Simulation summary

[LDA] Nb₂CSn MAX phase (remark: doubtful: it includes the strain energy of another functional's geometry): ΔH_f = -0.5 eV per atom
[PBE] Ga₆N₅P (Cm) (remark: doubtful: it includes the strain energy of another functional's geometry): ΔH_f = -0.3 eV per atom